Formula & Symmetry & Theory & Remark & Energy relative to the composition-weighted average of SiC$_2$N$_4$ and SnC$_2$N$_4$ in their Pn-3m forms [meV atom⁻¹] \\
\hline
SnSiC$_4$N$_8$ & P-43m & HSE06 & doubtful: the cell and its end members may not have kept one structure & -0.736 \\